1. Cd3Zn2HgO6 in C2/m: PBEsol (remark: doubtful: the cell and its end members may not have kept one structure) energy of mixing from CdHgO2 and CdZnO2 in the R-3m structure 51.60 meV/atom